DFT results

Calculations on orthorhombic lead bromochloride (space group Pnma) with r²SCAN+rVV10 shifted to the HSE06 gap yield a photon energy hν at the 1 per micron onset of direct absorption of 4.55 eV, a calculated absorption edge offset above Eg of 0.20 eV, a photon energy hν at the 10 per micron onset of direct absorption of 4.62 eV, an α_direct at λ = 589 nm of 0.00 per μm and an ideal solar cell efficiency η (thickness L = 0.5 μm, direct absorption) of 0.0 %.
With r²SCAN+rVV10 shifted to the HSE06 gap, we obtain for monoclinic C13H9BrN4 (space group Cc) a photon energy hν at the 1 per micron onset of direct absorption of 3.76 eV, a calculated absorption edge offset above Eg of 0.01 eV, a photon energy hν at the 10 per micron onset of direct absorption of 3.77 eV, an α_direct at λ = 589 nm of 0.00 per μm and an ideal solar cell efficiency η (thickness L = 0.5 μm, direct absorption) of 0.4 %.
With r²SCAN shifted to the HSE06 gap, we obtain for Rb3Ac(BO3)2 (space group P-3m1) a photon energy hν at the 1 per micron onset of direct absorption of 5.58 eV, a calculated absorption edge offset above Eg of 1.24 eV, a photon energy hν at the 10 per micron onset of direct absorption of 7.05 eV, an α_direct at λ = 589 nm of 0.00 per μm and an ideal solar cell efficiency η (thickness L = 0.5 μm, direct absorption) of 0.0 %.
With r²SCAN+rVV10 shifted to the HSE06 gap, we obtain for BiIrCl6 (space group C2) a photon energy hν at the 1 per micron onset of direct absorption of 3.20 eV, a calculated absorption edge offset above Eg of 0.26 eV, a photon energy hν at the 10 per micron onset of direct absorption of 4.60 eV, an α_direct at λ = 589 nm of 0.00 per μm and an ideal solar cell efficiency η (thickness L = 0.5 μm, direct absorption) of 2.7 %.